Calculated properties

Ge-alloyed polar Pca2₁ Hf0.5Zr0.5O2 with Ge on 6.25% of cation sites, in-plane lattice fixed to the polar phase's (111) plane at -1% biaxial strain, most stable orientation of this phase, one Hf15Zr15Ge2O64 special quasirandom structure | r2SCAN+rVV10 (remark: not checked against measurements) | energy referenced to the polar Pca21 film: 0.0 meV per formula unit
antipolar orthorhombic (Pbca) Hf0.5Zr0.5O2 with Ga on 6.25% of the cation sites and compensating vacancies on 1.56% of the O sites, clamped to the polar phase's (111) plane at -1% biaxial strain, in its own lowest orientation, one quasi-random Hf15Zr15Ga2O63 cell | HSE06 on r2SCAN+rVV10 geometries (remark: not checked against measurements) | energy referenced to the polar Pca21 film: 2.6 meV per formula unit
HfO2 in the polar orthorhombic Pca2_1 phase, epitaxial constraint: polar phase (111), biaxial strain -1%, orientation chosen by lowest energy for this phase | r2SCAN (remark: not checked against measurements) | energy referenced to the polar Pca21 film: 0.0 meV per formula unit
ZrO2:Gd (Pca2₁, 6.25% cation-site substitution, 1.56% of O sites vacant for charge balance), in-plane lattice fixed to the polar phase's (111) plane at -2% biaxial strain, most stable orientation of this phase, one Zr30Gd2O63 special quasirandom structure | r2SCAN (remark: not checked against measurements; the polar phase is strongly distorted; the best-oriented polar phase is strongly distorted) | energy referenced to the polar Pca21 film: 0.0 meV per formula unit
antipolar orthorhombic (Pbca) Hf0.5Zr0.5O2 with Gd on 6.25% of the cation sites and compensating vacancies on 1.56% of the O sites, clamped to the polar phase's (001) plane at +3% biaxial strain, in its own lowest orientation, one quasi-random Hf15Zr15Gd2O63 cell | HSE06 on r2SCAN+rVV10 geometries (remark: not checked against measurements) | energy referenced to the polar Pca21 film: -10.8 meV per formula unit
monoclinic ZrO2, space group P21/c, doped with strontium (3.12% of cation sites) and containing 1.56% compensating oxygen vacancies, in-plane lattice fixed to the polar phase's (001) plane at +1% biaxial strain, most stable orientation of this phase, one Zr31SrO63 special quasirandom structure | r2SCAN+rVV10 (remark: not checked against measurements) | energy referenced to the polar Pca21 film: -22.5 meV per formula unit
Ce-doped antipolar orthorhombic Pbca HfO2 with 6.25% of the cation sites occupied by Ce, in-plane lattice fixed to the polar phase's (111) plane at -3% biaxial strain, most stable orientation of this phase, one Hf30Ce2O64 special quasirandom structure | r2SCAN+rVV10 (remark: not checked against measurements) | energy referenced to the polar Pca21 film: -17.3 meV per formula unit
monoclinic ZrO2, space group P21/c, doped with yttrium (6.25% of cation sites) and containing 1.56% compensating oxygen vacancies, in-plane lattice fixed to the polar phase's (111) plane at +1% biaxial strain, most stable orientation of this phase, one Zr30Y2O63 special quasirandom structure | r2SCAN (remark: not checked against measurements) | energy referenced to the polar Pca21 film: 32.9 meV per formula unit
Si-doped antipolar orthorhombic Pbca ZrO2 with 6.25% of the cation sites occupied by Si, in-plane lattice fixed to the polar phase's (001) plane at -2% biaxial strain, most stable orientation of this phase, one Zr30Si2O64 special quasirandom structure | LDA (remark: not checked against measurements) | energy referenced to the polar Pca21 film: -1.3 meV per formula unit
antipolar orthorhombic (Pbca) ZrO2 with Ge on 6.25% of the cation sites, clamped to the polar phase's (001) plane at -2% biaxial strain, in its own lowest orientation, one quasi-random Zr30Ge2O64 cell | HSE06 on r2SCAN+rVV10 geometries (remark: not checked against measurements) | energy referenced to the polar Pca21 film: 5.3 meV per formula unit
HfO2:Ca (Pca2₁, 3.12% cation-site substitution, 1.56% of O sites vacant for charge balance), in-plane lattice fixed to the polar phase's (001) plane at -2% biaxial strain, most stable orientation of this phase, one Hf31CaO63 special quasirandom structure | r2SCAN+rVV10 (remark: not checked against measurements) | energy referenced to the polar Pca21 film: -25.2 meV per formula unit
non-polar orthorhombic Hf0.5Zr0.5O2 (space group Pbcn) doped with 6.25 cat.% Sc and charge-balanced by oxygen vacancies on 1.56% of oxygen sites, in-plane lattice fixed to the polar phase's (001) plane at -2% biaxial strain, most stable orientation of this phase, one Hf15Zr15Sc2O63 special quasirandom structure | HSE06 on r2SCAN+rVV10 geometries (remark: not checked against measurements) | energy referenced to the polar Pca21 film: 8.5 meV per formula unit
ZrO2:Mg (Pca2₁, 3.12% cation-site substitution, 1.56% of O sites vacant for charge balance), in-plane lattice fixed to the polar phase's (001) plane at -3% biaxial strain, most stable orientation of this phase, one Zr31MgO63 special quasirandom structure | r2SCAN (remark: not checked against measurements) | energy referenced to the polar Pca21 film: -58.1 meV per formula unit
monoclinic Hf0.5Zr0.5O2, space group P21/c, doped with yttrium (6.25% of cation sites) and containing 1.56% compensating oxygen vacancies, in-plane lattice fixed to the polar phase's (001) plane at -2% biaxial strain, most stable orientation of this phase, one Hf15Zr15Y2O63 special quasirandom structure | HSE06 on r2SCAN+rVV10 geometries (remark: not checked against measurements) | energy referenced to the polar Pca21 film: -36.9 meV per formula unit
antipolar o-ZrO2 (Pbca) with 3.12% Ca cation substitution compensated by 1.56% vacancies on the O sublattice, in-plane lattice fixed to the polar phase's (111) plane at -3% biaxial strain, most stable orientation of this phase, one Zr31CaO63 special quasirandom structure | HSE06 on r2SCAN+rVV10 geometries (remark: not checked against measurements) | energy referenced to the polar Pca21 film: -16.3 meV per formula unit
polar orthorhombic (Pca21) HfO2 with uncompensated vacancies on 1.56% of the O sites, clamped to the polar phase's (111) plane at 0% biaxial strain, in its own lowest orientation, Hf32O63 cell | r2SCAN+rVV10 (remark: not checked against measurements) | energy referenced to the polar Pca21 film: 0.0 meV per formula unit
antipolar orthorhombic (Pbca) Hf0.5Zr0.5O2 with Ce on 6.25% of the cation sites, clamped to the polar phase's (001) plane at 0% biaxial strain, in its own lowest orientation, one quasi-random Hf15Zr15Ce2O64 cell | r2SCAN+rVV10 (remark: not checked against measurements) | energy referenced to the polar Pca21 film: -11.3 meV per formula unit
P21/c Hf0.5Zr0.5O2, in-plane lattice fixed to the polar phase's (111) plane at 0% biaxial strain, most stable orientation of this phase, one Hf16Zr16O64 special quasirandom structure | HSE06 on r2SCAN+rVV10 geometries (remark: not checked against measurements; the monoclinic phase is strongly distorted) | energy referenced to the polar Pca21 film: 13.2 meV per formula unit
Hf0.5Zr0.5O2:Mg (Pca2₁, 3.12% cation-site substitution, 1.56% of O sites vacant for charge balance), in-plane lattice fixed to the polar phase's (001) plane at 0% biaxial strain, most stable orientation of this phase, one Zr16Hf15MgO63 special quasirandom structure | r2SCAN (remark: not checked against measurements) | energy referenced to the polar Pca21 film: 0.0 meV per formula unit
monoclinic Hf0.5Zr0.5O2, space group P21/c, doped with aluminum (6.25% of cation sites) and containing 1.56% compensating oxygen vacancies, in-plane lattice fixed to the polar phase's (111) plane at +1% biaxial strain, most stable orientation of this phase, one Hf15Zr15Al2O63 special quasirandom structure | HSE06 on r2SCAN+rVV10 geometries (remark: not checked against measurements; the monoclinic phase is strongly distorted) | energy referenced to the polar Pca21 film: 20.1 meV per formula unit
HfO2:Sr (Pca2₁, 3.12% cation-site substitution, 1.56% of O sites vacant for charge balance), in-plane lattice fixed to the polar phase's (001) plane at +1% biaxial strain, most stable orientation of this phase, one Hf31SrO63 special quasirandom structure | r2SCAN+rVV10 (remark: not checked against measurements) | energy referenced to the polar Pca21 film: -5.8 meV per formula unit
Si-doped antipolar orthorhombic Pbca HfO2 with 6.25% of the cation sites occupied by Si, in-plane lattice fixed to the polar phase's (111) plane at -1% biaxial strain, most stable orientation of this phase, one Hf30Si2O64 special quasirandom structure | r2SCAN+rVV10 (remark: not checked against measurements) | energy referenced to the polar Pca21 film: 8.4 meV per formula unit
Ce-doped antipolar orthorhombic Pbca ZrO2 with 6.25% of the cation sites occupied by Ce, in-plane lattice fixed to the polar phase's (111) plane at +3% biaxial strain, most stable orientation of this phase, one Zr30Ce2O64 special quasirandom structure | HSE06 on r2SCAN+rVV10 geometries (remark: not checked against measurements) | energy referenced to the polar Pca21 film: 15.2 meV per formula unit
monoclinic (P21/c) ZrO2 with Ba on 3.12% of the cation sites and compensating vacancies on 1.56% of the O sites, clamped to the polar phase's (111) plane at +1% biaxial strain, in its own lowest orientation, one quasi-random Zr31BaO63 cell | HSE06 on r2SCAN+rVV10 geometries (remark: not checked against measurements) | energy referenced to the polar Pca21 film: 24.3 meV per formula unit
antipolar orthorhombic Pbca ZrO2 with cation fractions of 6.25% yttrium and 6.25% tantalum, in-plane lattice fixed to the polar phase's (001) plane at 0% biaxial strain, most stable orientation of this phase, one Zr28Y2Ta2O64 special quasirandom structure | HSE06 on r2SCAN+rVV10 geometries (remark: not checked against measurements) | energy referenced to the polar Pca21 film: -6.3 meV per formula unit
antipolar o-Hf0.5Zr0.5O2 (Pbca) with 6.25% La cation substitution compensated by 1.56% vacancies on the O sublattice, in-plane lattice fixed to the polar phase's (111) plane at 0% biaxial strain, most stable orientation of this phase, one Hf15Zr15La2O63 special quasirandom structure | HSE06 on r2SCAN+rVV10 geometries (remark: not checked against measurements) | energy referenced to the polar Pca21 film: -3.4 meV per formula unit
P42/nmc tetragonal HfO2, Al on 6.25% of cation sites, compensating O vacancies on 1.56% of O sites, in-plane lattice fixed to the polar phase's (111) plane at -2% biaxial strain, most stable orientation of this phase, one Hf30Al2O63 special quasirandom structure | r2SCAN (remark: the same calculation in r2SCAN+rVV10 missed its lab check; the polar phase is strongly distorted; the tetragonal cell is distorted, and is tetragonal only on average) | energy referenced to the polar Pca21 film: 2.2 meV per formula unit
monoclinic Hf0.5Zr0.5O2, space group P21/c, doped with calcium (3.12% of cation sites) and containing 1.56% compensating oxygen vacancies, in-plane lattice fixed to the polar phase's (111) plane at +1% biaxial strain, most stable orientation of this phase, one Zr16Hf15CaO63 special quasirandom structure | LDA (remark: not checked against measurements) | energy referenced to the polar Pca21 film: 27.1 meV per formula unit
ZrO2 in the polar orthorhombic Pca2_1 phase, epitaxial constraint: polar phase (001), biaxial strain -3%, orientation chosen by lowest energy for this phase | r2SCAN (remark: not checked against measurements) | energy referenced to the polar Pca21 film: -62.1 meV per formula unit
tetragonal (P42/nmc) HfO2 with Mg on 3.12% of the cation sites and compensating vacancies on 1.56% of the O sites, clamped to the polar phase's (111) plane at +2% biaxial strain, in its own lowest orientation, one quasi-random Hf31MgO63 cell | r2SCAN+rVV10 (remark: this method missed its lab check; the tetragonal cell is distorted, and is tetragonal only on average) | energy referenced to the polar Pca21 film: 30.1 meV per formula unit
monoclinic HfO2, space group P21/c, doped with barium (3.12% of cation sites) and containing 1.56% compensating oxygen vacancies, in-plane lattice fixed to the polar phase's (001) plane at -1% biaxial strain, most stable orientation of this phase, one Hf31BaO63 special quasirandom structure | r2SCAN (remark: not checked against measurements) | energy referenced to the polar Pca21 film: -36.1 meV per formula unit
P42/nmc tetragonal ZrO2, Al on 6.25% of cation sites, compensating O vacancies on 1.56% of O sites, in-plane lattice fixed to the polar phase's (111) plane at -1% biaxial strain, most stable orientation of this phase, one Zr30Al2O63 special quasirandom structure | LDA (remark: the same calculation in r2SCAN+rVV10 missed its lab check; the polar phase is strongly distorted) | energy referenced to the polar Pca21 film: -21.0 meV per formula unit